r2SCAN gives La4Ga2O9 in P21/c a formation energy of -3.22 eV/atom. HSE06 gives Sr2ZrSnSi2O10 in P2_1/c a theoretical band gap of 5.94 eV. r2SCAN predicts that Pt2ZrIn in P6_3/mmc has a magnetic moment of 0.00 μB/atom. the study of a defect (r2SCAN+rVV10, against HSE06's band edges, with one trapped carrier's self-interaction removed) gives an As-for-Se substitution (As_Se) in NaNdSe2 in R-3m a defect's formation energy in mid-gap, under the growth that favours it of 1.01 eV.